Calculated properties

amorphous ternary oxide containing indium and gallium in a mole ratio of 1 to 1, O atom (bonded to 2 In and 1 Ga; 2.83 Å from the defect) at an O vacancy holding one H (charge -1; as H on metal; the missing O was bonded to 3 In; nearest metals In at 1.7 Å, In at 1.9 Å, In at 2.4 Å, Ga at 3.4 Å and In at 3.4 Å) | HSE06 on r2SCAN geometries (remark: such values missed their lab check; a learned potential made the glass; metals trap two of the electrons, and in HSE06 such forms are almost never as stable as charge +1) | C_Q(¹⁷O): 4.95 MHz